First-principles data

Task: estimate the rev-vdW-DF2//r2SCAN+rVV10 result for the etch step (*Si)GeCl3 + H(g) → *Si• + GeHCl3(g) (H• breaking the last Ge-Si back bond, from the Ge side) on (111) surface of silicon with one H atop every top-layer Si atom (1.15 nm² supercell) (remark: not checked against measurements).
Answer: adsorption energy before reaction (negative if bound) -0.04 eV and reaction energy (from the separated reactants to the separated products) -0.56 eV

Q: What does r2SCAN+rVV10 give for the etch step (*CH2)SiF2(CH3) + H2O(g) → *CH3 + SiF2(CH3)(OH)(g) (H2O breaking the last Si-C back bond) on hydroxylated (101) face of α-cristobalite (SiO2) bearing 4.9 Q³ silanols per nm² (cell area 1.63 nm²) (remark: not checked against measurements)?
A: The adsorption energy before reaction (negative if bound) is -0.70 eV, the reaction energy (from the separated reactants to the separated products) is -0.70 eV, the reaction energy (from the separated reactants to the separated products, at the best site found) is -0.77 eV, the reaction energy (from the separated reactants to the adsorbed products, before desorption) is -1.17 eV and the desorption energy of the gaseous product is 0.47 eV.